Crystal, Symmetry, Method, Modulus of rigidity (G) [GPa], Young's modulus [GPa], ν, Crystal density [g/cm3], B [GPa], A_U
BaCo3V2O8(OH)2, R-3m, r²SCAN+U, 37.6, 99.8, 0.33, 4.51, 95.9, 0.35